gaseous Sn(NH2)4, name: tetraamidotin by binary-encounter-Bethe (BEB) theory on Hartree-Fock orbitals with an ωB97M-V threshold (remark: not checked against measurements) => electron-impact total ionization cross section (TICS) at 10 eV 0.209 Å², electron-impact total ionization cross section (TICS) at 12 eV 0.842 Å², electron-impact total ionization cross section (TICS) at 15 eV 2.30 Å², electron-impact total ionization cross section (TICS) at 20 eV 5.16 Å², electron-impact total ionization cross section (TICS) at 30 eV 9.43 Å², electron-impact total ionization cross section (TICS) at 50 eV 13.1 Å²
phenol adsorbed on amorphous Al2O3 with 7.2 OH per nm², coverage 0.90 per nm², intact by r2SCAN+rVV10 (remark: one small patch, and a learned potential made the glass; the surface is metastable, as it has a lower form) => q_ads (Bader, net) -0.01 e, E_vac(after adsorption) − E_vac(before adsorption) -0.28 eV
Al [Fm-3m], Ti on Al's site at the coherent twin boundary on (111) by PBEsol on rescaled r2SCAN geometries (VASP) (remark: not checked against measurements; the reference site may not be converged) => E_seg at the site nearest the fault plane, negative for binding -0.006 eV
monoclinic hafnium oxide [P21/c, #14], Ti_i center, μ_tot(q = +1) = 1 μB, μ_tot(q = 0) = 0 μB by DD-r2SCAN (remark: the spin is unsure) => (1+/0) CTL above the VBM 5.58 eV, (1+/0) CTL below the CBM 1.00 eV
otherwise bare Ge(001)-2×1 surface with a full top layer of Si atoms, reaction PH3(g) → PH2* + H* (dissociative adsorption) at the two atoms of one dimer (bare Si and bare Si), 2.56 nm² simulation cell by RPBE//r2SCAN+rVV10 (remark: r2SCAN+rVV10 missed its lab check on barriers) => E_a from the adsorbed state 0.63 eV, transition state energy with respect to the isolated reactants -0.05 eV, activation energy of the reverse reaction 1.68 eV
amorphous oxide with a metal composition of In:Ga:Zn = 1:1:4, Zn atom (bonded to 4 O at 1.95 to 1.99 Å) (the higher in coupling of 2 such), quenched sample no. 1, free of defects by DFT (r2SCAN) (remark: such values missed their lab check; a learned potential made the glass) => C_Q(⁶⁷Zn) 2.8 MHz, EFG tensor asymmetry 0.41
amorphous InGaZnO4 with 6.9 OH per nm², F atom (bonded to Mo, and to In of the surface; one of 2 alike) of intact adsorbed MoF6, coverage 0.86 per nm² by r2SCAN ΔSCF on r2SCAN+rVV10 geometries (remark: its lab check passed, but had no case like this; one small patch, and a learned potential made the glass; the surface is metastable, as it has a lower form; at best metastable, as a reacted form is lower; a bond of the surface opens) => F 1s binding energy (referenced to the vacuum level of the adsorbate-free surface, calibrated to one measured line) 689.41 eV
alpha-quartz silica [P3221, #154], V_Si center, charge -1, spin 1/2, about C1 symmetry, nucleus: Si with 4 O at 1.61 to 1.64 Å, 3.68 Å from the atom with the most spin by hybrid DFT (HSE06) (remark: this charge is never the stable one) => N↑ − N↓ in the atom's Voronoi cell 0.001 electrons, d-orbital spin population in the atom's PAW sphere 0.001 electrons
TiN(100) (clean surface), reaction [C2H5O]* + MoF6 → F* + [C2H5O]MoF5 at a full inhibitor layer of ethanol (bound by EtOH → C2H5O* + ½ H2; 6.7 per nm²), at a gas pressure of 10 Pa, in a 1.78 nm² simulation cell by transition-state theory on rev-vdW-DF2//r2SCAN+rVV10 (remark: not checked against measurements; each molecule is taken to wait as the bound ion; from a constrained structure, not a true saddle; its electronic state is in doubt; other bonds change too; the adsorbed precursor is ionized, so this holds only at about one per cell; with estimated vibrations) => log10 of the net rate per site in s⁻¹ at 250 °C, ignoring competing reactions -5.6, log10 of the net rate per site in s⁻¹ at 400 °C, ignoring competing reactions -4.4, log10 of the net rate per site in s⁻¹ at 550 °C, ignoring competing reactions -3.7
the reaction Ru(acac)3* → Ru(CH3C(O)CHC(CH2)O)(acac)2* + H* on Ru(0001) precovered with 12.6 Si per nm², 1.59 nm² cell, acac: acetylacetonate by harmonic transition-state theory on r2SCAN+rVV10//rev-vdW-DF2 (remark: the same calculation in rev-vdW-DF2 missed its lab check on clean surfaces' barriers; the layer has a lower arrangement that the search missed; the barrier may be far too high, as the path may not begin at the reactant's lowest pose; the surface itself rearranges; the layer rearranges into a lower form than its reference; the search may have missed a lower arrangement of the layer; only an estimate, as no saddle converged; may be too fast, as any rise to the separated fragments isn't counted) => log10 of the reactive uptake coefficient per gas-surface collision at T = 300 °C -0.2
Y,Ge-codoped polar orthorhombic (Pca2_1) ZrO2 with Y on 12.5% and Ge on 6.25% of the cation sites and compensating vacancies on 3.12% of the O sites, fully relaxed, one Zr26Y4Ge2O62 special quasirandom structure (SQS), single-domain, x_1 along the long axis and x_3 along P, with P referenced to fluorite by DFT-PBEsol (remark: not checked against measurements) => 31 component of the piezoelectric stress tensor e 1.07 C/m², 32 component of the piezoelectric stress tensor e -0.79 C/m², 15 component of the piezoelectric stress tensor e 0.16 C/m², 24 component of the piezoelectric stress tensor e 0.97 C/m²
silicon dangling bond with two Si neighbors and one O neighbor, near the interface of a HfO2/SiO2 bilayer on Si(001), depth 0.5 Å in the Si, lower (001) face against SiO2, interface 4 by HISS (remark: one site in one model; shallow levels aren't counted) => energetically favored charge state with E_F at the VBM of silicon 1 e, stable charge q with the Fermi energy at the bottom of the Si conduction band 0.00 e
ZnO (zinc oxide), Au_Zn center, charge state -1 by DFT (r2SCAN) (remark: such values missed their lab check, which had only other elements) => initial-state shift in Zn 2p core-electron binding energy (ΔCEBE) from its perfect-crystal value, for a single atom 2.7 Å from the defect center -0.26 eV, Zn 2p core-electron binding energy shift ΔCEBE referenced to defect-free bulk (initial-state model, mean of 3 atoms at a distance of 2.8 Å from the defect centre) -0.26 eV, Zn 2p core-electron binding energy shift ΔCEBE referenced to defect-free bulk (initial-state model, mean of 3 atoms at a distance of 3.4 Å from the defect centre) -0.53 eV, Zn 2p core-electron binding energy shift ΔCEBE referenced to defect-free bulk (initial-state model, mean of 2 atoms at a distance of 3.5 Å from the defect centre) -0.39 eV, Zn 2p core-electron binding energy shift ΔCEBE referenced to defect-free bulk (initial-state model, mean of 2 atoms at a distance of 3.8 Å from the defect centre) -0.56 eV, initial-state shift in Zn 2p core-electron binding energy (ΔCEBE) from its perfect-crystal value, for a single atom 3.9 Å from the defect center -0.59 eV
single Ta atom on freestanding 1T-PtSe2 monolayer with two Se vacancies at nearest sites on opposite faces by HSE06+rVV10 on r2SCAN+rVV10 geometries (remark: not checked against measurements; a trap on the path costs more to leave) => trans-sheet penetration energy barrier measured from the as-landed position 0.94 eV
Ge (germanium), Mg_Ge center, ground-state configuration in each charge state by DFT (r2SCAN) => relaxation volume for q = -2, E_F at the VBM 12.0 Å³, trace of the relaxation volume tensor for q = -2, E_F at the CBM -2.9 Å³, rate of change of the formation energy with equibiaxial tensile strain in (001), charge -2, Fermi level at the top of the valence band -70 meV/%, rate of change of formation energy with axial tensile strain, stress applied along [110] only, charge -2, electron chemical potential at the valence band maximum -34 meV/%
the gas-phase reaction WOBr4 + SiH4 → W(O)HBr3 + SiH3Br by PBE0-D3(BJ) (remark: not checked against measurements) => reaction enthalpy ΔH_r at T = 298 K -13.3 kJ/mol, molar reaction entropy Δ_rS_m at 298 K and 1 bar 32 J/(mol K)
the gas-phase reaction YCl2(NHMe) → YCl2 + NHMe by PBE0-D3(BJ) (remark: not checked against measurements) => bond strength as the dissociation enthalpy at T = 298 K 377.6 kJ/mol, molar reaction entropy Δ_rS_m at 298 K and 1 bar 163 J/(mol K)
amorphous In-Zn oxide (In:Zn = 1:5), In atom (bonded to 5 O; to 6 O without the defect; 2.58 Å from the defect) at an O vacancy (charge +2; the missing O was bonded to 3 In and 2 Zn; nearest metals In at 2.5 Å, In at 2.5 Å, Zn at 2.5 Å, In at 2.6 Å and Zn at 2.7 Å) by DFT (r2SCAN) (remark: not checked against measurements; a learned potential made the glass; without the cell's charged background, about 0.2 eV higher per unit of positive charge; with the core hole its sign may differ) => initial-state In 1s core-level binding energy shift relative to the In average in the defect-free film -0.34 eV, In 1s binding energy shift without final-state effects, relative to the same atom in the absence of the defect 0.42 eV
wurtzite Al0.75Sc0.25N with substitutional Ca (2.08% of cations) and substitutional O (2.08% of anions), fully relaxed, single Al35Sc12CaN47O SQS by hybrid DFT (HSE06) (remark: the same calculation in r2SCAN+rVV10 missed its lab check) => basal-plane high-frequency permittivity ε_∞,11, 3 ∥ c 4.60, high-frequency relative permittivity ε_∞ along c 4.77
Cu3Pt [Pm-3m, #221], complex stacking fault on (111), R = 1/6[11-2] by RPBE on r2SCAN geometries (remark: the same calculation in r2SCAN missed its lab check) => fault energy per unit area 104 mJ/m²
clean C54-TiSi2(001) slab, C atom (in C3H9Si; bonded to 3 H and Si; one of 2 alike) of reacted SiMe3Cl (split into C3H9Si (on Si and Ti) and Cl (on Ti)), surface coverage 0.64 nm⁻² by r2SCAN on r2SCAN+rVV10 geometries (remark: the thin slab distorts; the surface is metastable, as it has a lower form; other products may be lower) => initial-state Bader charge of C (no core hole) -0.77 e, C Bader charge (core-hole state, incl. hole charge) -1.41 e, core-hole-induced increase in the adsorbate's Bader electron count (overestimates CT) 0.69, difference between the highest and lowest initial-state C 1s shifts of like atoms 0.09 eV
gaseous Cu(OEt), name: ethoxocopper by r2SCAN-D4//ωB97X-D3(BJ) (remark: not checked against measurements) => vertical ionization energy 8.18 eV, AIE 8.08 eV, vertical EA 1.16 eV, EA_adiab 1.23 eV, anion VDE 1.38 eV
gas-phase dissociative electron attachment e⁻ + SbMe2(NHMe) → SbMe2⁻ + NHMe by B2GP-PLYP-D3(BJ)//ωB97X-D3(BJ) (remark: not checked against measurements) => thermodynamic threshold energy at 0 K 1.68 eV
alpha-AlF3 (01-12), 5-fold coordinated site, reaction Al* + 3 F* + HBr(g) → Al vacancy + AlF2Br(g) + HF(g) at a top Al atom (originally bonded to 5 F), in-plane supercell area: 1.92 nm2 by ωB97M-V//r2SCAN+rVV10 (remark: r2SCAN+rVV10 missed its lab check on which materials etch) => net reaction energy per atom removed 5.68 eV
AlH3(N(CH3)3)/IrAl(110) (Al/Ir termination) by optB88-vdW//rev-vdW-DF2 (remark: the same calculation in rev-vdW-DF2 missed its lab check on binding energies) => ΔG of adsorption at 200 °C and a pressure of 10 Pa, harmonic adsorbate model -2.18 eV, ΔG of adsorption at 300 °C and a pressure of 10 Pa, harmonic adsorbate model -1.92 eV, ΔG of adsorption at 400 °C and a pressure of 10 Pa, harmonic adsorbate model -1.67 eV
wurtzite-phase AlN(0001) layer between two iridium (110) contacts held at the same potential, 8 cation layers thick, fcc Ir strained to match the film, abrupt interfaces, single domain by RPBE on r2SCAN+rVV10 geometries (remark: the same calculation in r2SCAN+rVV10 missed its lab check; includes any change in the interface's bonding) => ferroelectric modulation of the electron barrier height (polarisation away from minus towards the electrode) 0.48 eV
amorphous oxide with a metal composition of In:Ga:Zn = 2:1:2, In atom (bonded to 6 O; to 5 O without the defect; 2.93 Å from the defect) at an O vacancy (charge +2; the missing O was bonded to 2 In and 2 Zn; nearest metals Zn at 1.8 Å, In at 2.3 Å, Zn at 2.9 Å, In at 2.9 Å and Zn at 3.2 Å) by DFT (r2SCAN) (remark: such values missed their lab check, which had only other elements; a learned potential made the glass) => indium-115 quadrupolar coupling C_Q 231 MHz, EFG tensor asymmetry 0.22
amorphous In-Ga-Zn oxide (In:Ga:Zn = 1:1:2), O atom (neighbours Zn at 1.94 Å (which has 4 O), Zn at 2.02 Å (4 O), Zn at 2.05 Å (4 O), In at 2.14 Å (6 O)), defect-free, quenched sample 4 by DFT (r2SCAN) (remark: not checked against measurements; a learned potential made the glass) => initial-state O 1s core-level binding energy shift relative to the O average in the defect-free film -0.12 eV
wurtzite Al0.83Sc0.17N with Gd on 12.5% of the cation sites, stress-free, one quasi-random Al34Sc8Gd6N48 cell by DFT (r2SCAN) => low-frequency dielectric constant for E ⊥ c, clamped cell 9.81, static relative permittivity ε_r along c at constant strain 12.92
the gas-phase dissociative electron attachment e⁻ + AlCl(NiPr2) → AlCl⁻ + NiPr2 by ωB97M-V//ωB97X-D3(BJ) (remark: not checked against measurements) => thermodynamic threshold energy at 0 K 1.63 eV
W(110) (clean surface), reaction C3H9Si* + H2O → C3H10Si + OH* at a full inhibitor layer of chlorotrimethylsilane (bound by SiMe3Cl → SiC3H9* + Cl*; 2.0 per nm²), 1.48 nm² periodic slab model by RPBE//r2SCAN+rVV10 (remark: r2SCAN+rVV10 missed its lab check on layers' densities and losses; the products lie above the transition state) => TS energy relative to separated reactants 0.52 eV
interstitial N at the coincidence interface of B20 CoSi(001) with TiN(001), lowest-energy site, one solute atom per 0.77 nm², 4:9 surface unit cell match, twist angle 0°, TiN strain -2.4% and -2.4% by DFT (r2SCAN) (remark: an idealized interface, with no sites tried inside the TiN; the host has moments that may be an artifact; the interface was relaxed in a higher electronic state) => distance from the N solute to the nearest Si atom 1.76 Å, distance from the N solute to the nearest Co atom 1.91 Å, distance from the N solute to the nearest Ti atom 1.95 Å, Bader charge on the N solute atom -2.00 e, Voronoi volume of the N solute 9.4 Å³